{"compound": "trigonal PtTiNb2S8", "space_group": "P3m1", "system": "+2.4% (0001) biaxial strain", "method": "HSE06+D3(BJ)", "volume per atom [A^3/atom]": 19}